Computed values

Q: What does r²SCAN0 give for Br$_\text{O}$ (site 1 of 2) in Sr$_{2}$MnAsO$_{6}$ [I4/m, #87] (1 in 24)?
A: The cell spin magnetic moment is 17 μ_B and the maximum local spin moment is 4.052 μ_B.